Computed values

With r2SCAN meta-GGA, we obtain for the Mn_Al–Mn_Al defect pair in Al (#225) (108-site supercell, 3.96 Å apart, on lattice sites 3.99 Å apart, sharing 4 host neighbours, parallel moments) (remark: this method missed its lab check on indium's pairs in Cu and Ag; may not be converged with the k-mesh) a binding energy of the complex (positive if association is favoured) of 0.022 eV.
With r²SCAN+rVV10, we obtain for one Cs atom on free-standing monolayer 1H-WS2 with two S vacancies, one in each face and as close as they can be (remark: this method missed its lab check) a binding energy at the global-minimum site with respect to the free atom, positive if bound of 2.93 eV, a penetration transition-state energy vs. free atom of 7.59 eV, an energy relative to bulk Cs at its deepest site of -2.15 eV, a saddle-point energy for Cs permeation through the sheet, relative to bulk Cs of 8.37 eV, an energy at the most stable site relative to an adatom on the pristine sheet of -1.23 eV and a transition-state energy for passing through the sheet, relative to an adatom on the pristine sheet of 9.29 eV.
Calculations on one Pt atom on free-standing monolayer 1H-MoSe2 with two neighbouring empty Se columns with HSE06+rVV10 on r²SCAN+rVV10 geometries (remark: the same calculation in r2SCAN+rVV10 missed its lab check) yield a binding energy at the global-minimum site with respect to the free atom, positive if bound of 5.45 eV, a penetration transition-state energy vs. free atom of -5.18 eV, an energy at the most stable site relative to an adatom on the pristine sheet of -2.62 eV and a transition-state energy for passing through the sheet, relative to an adatom on the pristine sheet of -2.35 eV.
With RPBE on r²SCAN+rVV10 geometries, we obtain for single indium adatom on suspended monolayer HfS<sub>2</sub> (1T polytype) without defects (remark: the same calculation in r2SCAN+rVV10 missed its lab check) a binding energy at the global-minimum site with respect to the free atom, positive if bound of 1.76 eV.
Calculations on isolated cobalt atom on a free-standing hexagonal BN monolayer with a divacancy with rev-vdW-DF2 on r²SCAN+rVV10 geometries (remark: the same calculation in r2SCAN+rVV10 missed its lab check) yield a binding energy at the global-minimum site with respect to the free atom, positive if bound of 7.33 eV, a penetration transition-state energy vs. free atom of -7.10 eV, an energy at the most stable site relative to an adatom on the pristine sheet of -6.78 eV and a transition-state energy for passing through the sheet, relative to an adatom on the pristine sheet of -6.54 eV.
Calculations on one Ru atom on free-standing pristine monolayer 1H-MoSe2 with RPBE on r²SCAN+rVV10 geometries (remark: the same calculation in r2SCAN+rVV10 missed its lab check; a lower state that displaces an atom of the sheet isn't counted) yield a binding energy at the global-minimum site with respect to the free atom, positive if bound of 1.91 eV.
Calculations on the Mg-C pair (Mg on Cu's site and interstitial C) in Cu (Fm-3m) (108-site supercell, 3.03 Å apart, sharing 3 host neighbours, C beside 6 Cu) with RPBE on rescaled r²SCAN geometries (remark: not checked against measurements) yield a binding energy of the complex (positive if association is favoured) of 0.117 eV.
Calculations on one Ag atom on free-standing monolayer 1H-MoS2 with a 21.8° tilt boundary of pentagons and heptagons, with Mo-Mo bonds with rev-vdW-DF2 on r²SCAN+rVV10 geometries (remark: the same calculation in r2SCAN+rVV10 missed its lab check) yield a binding energy at the global-minimum site with respect to the free atom, positive if bound of 2.08 eV, a penetration transition-state energy vs. free atom of 0.56 eV, an energy at the most stable site relative to an adatom on the pristine sheet of -1.37 eV and a transition-state energy for passing through the sheet, relative to an adatom on the pristine sheet of 1.27 eV.
With r²SCAN+rVV10, we obtain for Mo on free-standing pristine 1L 1H-WSe<sub>2</sub> under +2% biaxial strain (tensile) (remark: this method missed its lab check) a binding energy at the global-minimum site with respect to the free atom, positive if bound of 2.15 eV and an energy relative to bulk Mo at its deepest site of 3.84 eV.
With HSE06+rVV10 on r²SCAN+rVV10 geometries, we obtain for a single Au atom on unsupported pristine monolayer hexagonal BN at 4% equibiaxial tensile strain (remark: the same calculation in r2SCAN+rVV10 missed its lab check) a binding energy at the global-minimum site with respect to the free atom, positive if bound of 0.39 eV and a penetration transition-state energy vs. free atom of 6.79 eV.
Calculations on Ni single atom + V_S(top) in free-standing GaS monolayer with r²SCAN+rVV10 (remark: this method missed its lab check) yield a binding energy at the global-minimum site with respect to the free atom, positive if bound of 5.39 eV, a penetration transition-state energy vs. free atom of -2.46 eV, an energy relative to bulk Ni at its deepest site of -0.55 eV and a saddle-point energy for Ni permeation through the sheet, relative to bulk Ni of 2.39 eV.
With HSE06+rVV10 on r²SCAN+rVV10 geometries, we obtain for one Cr atom on free-standing monolayer 1H-MoS2 with one Mo vacancy (remark: the same calculation in r2SCAN+rVV10 missed its lab check) a binding energy at the global-minimum site with respect to the free atom, positive if bound of 9.80 eV and an energy at the most stable site relative to an adatom on the pristine sheet of -8.59 eV.
With rev-vdW-DF2 on r²SCAN+rVV10 geometries, we obtain for single Hf atom on free-standing graphene with a six-atom vacancy (one ring removed) whose 6 edge atoms are each terminated by one H (remark: the same calculation in r2SCAN+rVV10 missed its lab check; a lower state that displaces an atom of the sheet isn't counted) a binding energy at the global-minimum site with respect to the free atom, positive if bound of 2.19 eV and an energy at the most stable site relative to an adatom on the pristine sheet of -0.57 eV.
Calculations on one Ta atom on free-standing pristine monolayer 1T-PtS2 with RPBE on r²SCAN+rVV10 geometries (remark: the same calculation in r2SCAN+rVV10 missed its lab check; may not be converged) yield a binding energy at the global-minimum site with respect to the free atom, positive if bound of 7.13 eV and a penetration transition-state energy vs. free atom of -4.47 eV.
Calculations on a single Pd adatom on free-standing pristine graphene under 4% biaxial tensile strain with RPBE on r²SCAN+rVV10 geometries (remark: the same calculation in r2SCAN+rVV10 missed its lab check) yield a binding energy at the global-minimum site with respect to the free atom, positive if bound of 0.89 eV and a penetration transition-state energy vs. free atom of 8.54 eV.
Calculations on the substitutional-interstitial Mo-O pair (Mo on the Al site) in CuAl<sub>2</sub> (#140) (θ phase structure, 96-site supercell, 2.24 Å apart, sharing no host neighbours, O beside 3 Al) with r2SCAN meta-GGA (remark: not checked against measurements; the interaction reaches far, so further shells and periodic images may matter) yield a binding energy of the complex (positive if association is favoured) of -0.744 eV.
Calculations on Y/1H-MoSe<sub>2</sub> free-standing monolayer with one Se2 double vacancy, both Se atoms of a column removed (one Y atom) with HSE06+rVV10 on r²SCAN+rVV10 geometries (remark: the same calculation in r2SCAN+rVV10 missed its lab check) yield a binding energy at the global-minimum site with respect to the free atom, positive if bound of 5.46 eV, a penetration transition-state energy vs. free atom of -3.54 eV, an energy at the most stable site relative to an adatom on the pristine sheet of -3.38 eV and a transition-state energy for passing through the sheet, relative to an adatom on the pristine sheet of -1.46 eV.
Calculations on the complex of substitutional Al_Mo with off-centre F_Mo in Mo (#229) (supercell with 108 lattice sites) with RPBE on rescaled r²SCAN geometries (remark: the same calculation in r2SCAN missed its lab check on indium's pairs in Cu and Ag; may include binding to the vacancy beside F) yield a binding energy (most stable structure identified, positive for attraction and negative for repulsion) of 0.255 eV.
With HSE06+rVV10 on r²SCAN+rVV10 geometries, we obtain for In/1H-MoTe<sub>2</sub> monolayer with one upper-face Te monovacancy (one In atom, no substrate) (remark: the same calculation in r2SCAN+rVV10 missed its lab check) a binding energy at the global-minimum site with respect to the free atom, positive if bound of 3.32 eV, a penetration transition-state energy vs. free atom of 0.61 eV, an energy at the most stable site relative to an adatom on the pristine sheet of -1.87 eV and a transition-state energy for passing through the sheet, relative to an adatom on the pristine sheet of 2.06 eV.
With rev-vdW-DF2 on r²SCAN+rVV10 geometries, we obtain for individual Mg atom on a substrate-free, vacancy-free h-BN single layer (remark: the same calculation in r2SCAN+rVV10 missed its lab check) a binding energy at the global-minimum site with respect to the free atom, positive if bound of 0.15 eV and a penetration transition-state energy vs. free atom of 6.65 eV.
Calculations on Ir adatom on free-standing 1L 1H-WS<sub>2</sub> with a V_W + 3V_S defect complex of adjacent sites, cut from the upper face with RPBE on r²SCAN+rVV10 geometries (remark: the same calculation in r2SCAN+rVV10 missed its lab check) yield a binding energy at the global-minimum site with respect to the free atom, positive if bound of 7.45 eV and an energy at the most stable site relative to an adatom on the pristine sheet of -5.39 eV.
Calculations on one Ru atom on free-standing monolayer 1H-MoS2 with two neighbouring S vacancies in the upper face with r²SCAN+rVV10 (remark: this method missed its lab check) yield a binding energy at the global-minimum site with respect to the free atom, positive if bound of 5.11 eV, a penetration transition-state energy vs. free atom of -2.06 eV, an energy relative to bulk Ru at its deepest site of 1.56 eV, a saddle-point energy for Ru permeation through the sheet, relative to bulk Ru of 4.61 eV, an energy at the most stable site relative to an adatom on the pristine sheet of -2.26 eV and a transition-state energy for passing through the sheet, relative to an adatom on the pristine sheet of 0.79 eV.
Calculations on single Ni atom on freestanding pristine monolayer 1H-NbS<sub>2</sub> with r²SCAN+rVV10 on rev-vdW-DF2 geometries (remark: this method missed its lab check; noisy, as this method makes the sheet falsely magnetic) yield a binding energy at the global-minimum site with respect to the free atom, positive if bound of 4.17 eV and a penetration transition-state energy vs. free atom of -1.39 eV.
With HSE06+rVV10 on r²SCAN+rVV10 geometries, we obtain for single Ga atom on freestanding pristine monolayer 1H-MoSe<sub>2</sub> (remark: the same calculation in r2SCAN+rVV10 missed its lab check) a binding energy at the global-minimum site with respect to the free atom, positive if bound of 1.35 eV and a penetration transition-state energy vs. free atom of 1.59 eV.
Calculations on single Zr atom on suspended graphene with one C vacancy and N substituted at all 3 rim sites with HSE06+rVV10 on r²SCAN+rVV10 geometries (remark: the same calculation in r2SCAN+rVV10 missed its lab check) yield a binding energy at the global-minimum site with respect to the free atom, positive if bound of 6.37 eV, a penetration transition-state energy vs. free atom of -4.16 eV, an energy at the most stable site relative to an adatom on the pristine sheet of -4.37 eV and a transition-state energy for passing through the sheet, relative to an adatom on the pristine sheet of -2.15 eV.
Calculations on one Fe atom on a free-standing octahedral (1T) TiS<sub>2</sub> monolayer missing one S atom from the upper face and a nearest S atom from the lower face with r²SCAN+rVV10 (remark: this method missed its lab check; includes a lasting relaxation of the sheet; the empty opening is metastable) yield a binding energy at the global-minimum site with respect to the free atom, positive if bound of 4.25 eV, a penetration transition-state energy vs. free atom of -2.70 eV, an energy relative to bulk Fe at its deepest site of 0.63 eV, a saddle-point energy for Fe permeation through the sheet, relative to bulk Fe of 2.18 eV, an energy at the most stable site relative to an adatom on the pristine sheet of 0.01 eV and a transition-state energy for passing through the sheet, relative to an adatom on the pristine sheet of 1.56 eV.
Calculations on a single Ir atom on unsupported pristine monolayer hexagonal BN at 6% equibiaxial tensile strain with rev-vdW-DF2 on r²SCAN+rVV10 geometries (remark: the same calculation in r2SCAN+rVV10 missed its lab check) yield a binding energy at the global-minimum site with respect to the free atom, positive if bound of 1.74 eV and a penetration transition-state energy vs. free atom of 0.56 eV.
Calculations on Cd single atom on pristine 2D hexagonal bilayer SiO<sub>2</sub>, free-standing with r²SCAN+rVV10 (remark: this method missed its lab check) yield a binding energy at the global-minimum site with respect to the free atom, positive if bound of 0.15 eV, a penetration transition-state energy vs. free atom of 1.30 eV, an energy relative to bulk Cd at its deepest site of 1.18 eV and a saddle-point energy for Cd permeation through the sheet, relative to bulk Cd of 2.63 eV.
With rev-vdW-DF2 on r²SCAN+rVV10 geometries, we obtain for single Zn atom on freestanding monolayer 1H-MoS<sub>2</sub> with one Mo and its six coordinating S atoms removed (remark: the same calculation in r2SCAN+rVV10 missed its lab check; the empty opening is metastable) a binding energy at the global-minimum site with respect to the free atom, positive if bound of 3.64 eV and an energy at the most stable site relative to an adatom on the pristine sheet of -3.49 eV.
With HSE06+rVV10 on r²SCAN+rVV10 geometries, we obtain for Rh/h-BN free-standing monolayer with a pentagon-heptagon grain boundary, tilt angle 21.8°, homoelemental B-B bonds (one Rh atom) (remark: the same calculation in r2SCAN+rVV10 missed its lab check) a binding energy at the global-minimum site with respect to the free atom, positive if bound of 2.00 eV, a penetration transition-state energy vs. free atom of 1.45 eV, an energy at the most stable site relative to an adatom on the pristine sheet of -1.05 eV and a transition-state energy for passing through the sheet, relative to an adatom on the pristine sheet of 2.40 eV.
Calculations on single Re atom on freestanding pristine monolayer 1H-MoTe<sub>2</sub> with r²SCAN+rVV10 (remark: this method missed its lab check; a second code binds it more weakly) yield a binding energy at the global-minimum site with respect to the free atom, positive if bound of 5.08 eV and a penetration transition-state energy vs. free atom of -1.47 eV.
With RPBE on rescaled r²SCAN geometries, we obtain for the Al-Al pair (Al on Ru's site) in Ru (P63/mmc) (96-site supercell, 4.36 Å apart, on lattice sites 4.27 Å apart, sharing 3 host neighbours) (remark: the same calculation in r2SCAN missed its lab check on indium's pairs in Cu and Ag; the interaction reaches far, so further shells and periodic images may matter) a binding energy of the complex (positive if association is favoured) of -0.328 eV.